compound	space group	theory	result
orthorhombic MoFeB<sub>2</sub>	Pnma	SevenNet-l3i5 (machine-learned potential)	polycrystalline shear modulus in the Voigt-Reuss-Hill approximation 61.64 GPa; aggregate Young's modulus Y (VRH) 166.1 GPa; VRH Poisson's ratio 0.347; polycrystalline P-wave velocity 5.846 km/s; polycrystalline transverse sound velocity 2.829 km/s; Debye temperature Θ<sub>D</sub> from the average sound velocity 449.4 K
monoclinic In<sub>3</sub>Na<sub>2</sub>TiO<sub>6</sub>	C2/m	r²SCAN	formation energy from the elements -1.61 eV per atom